DFT results

monoclinic zirconium(IV) oxide, N substitutional on O complexed with a Mg substitutional on Zr, charge 0, spin 1/2, on the O site with 3 Zr at a mean 2.09 Å, about C1 symmetry, nucleus: Zr with 6 O at 2.11 to 2.22 Å and 1 N at 2.24 Å, 2.24 Å from the atom with the most spin | HSE (remark: the isotropic part lacks core polarization) | Zr-91 spin-dipolar hyperfine constant A_dip (A∥ = A_iso + 2A_dip): 0.71 MHz
HfZrO4 [Pc], Sr on Hf's site next to Ta on Hf's site, polar orthorhombic phase, Hf and Zr in alternate (001) planes, charge 0, spin 1/2, about C1 symmetry, nucleus: Zr with 7 O at 2.01 to 2.33 Å, 2.1 Å from the atom with the most spin | DD-PBE0 on HSE06 geometries (remark: this charge is never the stable one; the isotropic part lacks core polarization) | Zr-91 spin-dipolar hyperfine constant A_dip (A∥ = A_iso + 2A_dip): 0.82 MHz